Task: estimate the HSE06 ΔSCF on r2SCAN geometries result for interstitial Rh in monoclinic HfO2 (P21/c) (charge +3, atom: Rh with 6 O at 2.01 to 2.16 Å and 2 Hf at 2.59 Å, part of the defect) (remark: such values missed their lab check, which had only other elements).
Answer: ΔE_B(Rh 3d) relative to Rh_Hf (q = -1) 1.80 eV